First-principles data

| Compound | Space group | Case | Theory | Surface energy [J/m2] |
|---|---|---|---|---|
| Ga2Zr7N7 | P4/nmm | (001) surface | DFT (LDA) | 0.9 |